Simulation summary

At the r2SCAN+rVV10 level, NpAc<sub>2</sub>Tl<sub>3</sub>Se<sub>6</sub> (space group C2/m) shows a volume per atom of 32.6 Å³ per atom.
At the r²SCAN level, Ti<sub>3</sub>CSbN (space group P-3m1) shows an intensity reflection coefficient at 450 nm of 43 %, an intensity reflection coefficient at 550 nm of 51 %, an intensity reflection coefficient at 633 nm of 63 % and an intensity reflection coefficient at 650 nm of 64 %.
According to r2SCAN+rVV10, SiSb<sub>2</sub> (space group Pbam) has a density of states effective mass of holes of 0.72 m_0, an effective DOS N<sub>v</sub> (T = 300 K) of 1.5e+19 cm⁻³ and an E(VB) − E(VB−1) of 0.00 eV.
According to r²SCAN, SnIr<sub>2</sub>Mg<sub>4</sub>Ge (space group P-6m2) has an interband contribution to ε<sub>2</sub> at 0.5 eV of 6.0, an interband contribution to ε<sub>2</sub> at 0.75 eV of 13, an interband contribution to ε<sub>2</sub> at 1 eV of 14, an interband contribution to ε<sub>2</sub> at 1.25 eV of 17, an interband contribution to ε<sub>2</sub> at 1.5 eV of 12 and an interband contribution to ε<sub>2</sub> at 2 eV of 14.
According to r²SCAN, CuPd<sub>12</sub>Y<sub>3</sub> (space group P4/mmm) has a plasma frequency ω<sub>p</sub> of 3.40 eV, a root-mean-square Fermi velocity of 3.14 ×10⁵ m/s, a ρ·λ of 17.8 ×10⁻¹⁶ Ω m², a ħω_p,min of 2.50 eV, a highest plasma frequency ω<sub>p</sub> in any direction of 3.77 eV and a ρ<sub>0λ</sub> along the best axis of 14.8 ×10⁻¹⁶ Ω m².
According to r²SCAN, CuPd<sub>4</sub>Mg (space group C2/m) has a plasma frequency ω<sub>p</sub> of 5.77 eV, a root-mean-square Fermi velocity of 6.29 ×10⁵ m/s, a ρ·λ of 10.5 ×10⁻¹⁶ Ω m², a ħω_p,min of 5.41 eV, a highest plasma frequency ω<sub>p</sub> in any direction of 6.21 eV and a ρ<sub>0λ</sub> along the best axis of 8.52 ×10⁻¹⁶ Ω m².
According to r2SCAN+U+rVV10, FeZnCs<sub>6</sub>O<sub>5</sub> (space group Cm) has a splitting between the top valence band and the next same-spin band of 0.10 eV.
According to r²SCAN, SnAl<sub>2</sub>Y<sub>2</sub>Si (space group Amm2) has a mean Bader charge on yttrium atoms of 1.55 e, a mean Bader charge on aluminum atoms of 0.50 e, a mean Bader charge on tin atoms of -1.88 e and a mean Bader charge on silicon atoms of -2.22 e.
According to r2SCAN+rVV10, La<sub>3</sub>PSe<sub>2</sub> (space group P-3m1) has a ⟨V<sub>Bader</sub>⟩(La) of 23.1 Å³, a ⟨V<sub>Bader</sub>⟩(P) of 32.1 Å³ and a ⟨V<sub>Bader</sub>⟩(Se) of 33.2 Å³.
According to r2SCAN+U, KCoS<sub>2</sub>O<sub>8</sub> (space group P-1) has a magnitude of C<sub>Q</sub>(Co) of 184 MHz, a highest-frequency Co NQR line of 39.3 MHz, a V<sub>zz</sub>(S) of -3.10 ×10²¹ V/m², a η<sub>Q</sub>(S) of 0.55, a magnitude of C<sub>Q</sub>(S) of 5.21 MHz and a highest-frequency S NQR line of 2.73 MHz.
At the HSE level, NpRh<sub>2</sub>Na<sub>3</sub>S<sub>6</sub> (space group C2/m) shows a calculated electronic band gap of 1.17 eV.
According to HSE, Ga<sub>2</sub>Cu<sub>2</sub>Te<sub>3</sub>Se (space group C2) has a calculated electronic band gap of 1.34 eV.